DFT results

When a Cd(i) center in orthorhombic Ag2SnTe2S (space group Cmc2_1) is calculated with r2SCAN+rVV10, against HSE06's band edges, the position of the defect's donor level below E_CBM is 0.20 eV and the depth ΔE of the deepest defect level from the closer of Ec and Ev is 0.20 eV.